| Formula | Space group | Case | Theory | Remark | Relative volume variation [%] |
|---|---|---|---|---|---|
| CCl3F3Si | C2/m | under 2 GPa pressure | HSE06+D3 | doubtful: two programs disagree under rVV10 | -15.99 |